| Crystal | Space group | Theory | Remark | ΔE<sub>mix</sub> vs. P63/mmc Si and P63/mmc Ge [meV atom⁻¹] |
|---|---|---|---|---|
| Si5Ge3 | Cm | DFT (LDA) | doubtful: it includes the strain energy of another functional's geometry | 16.02 |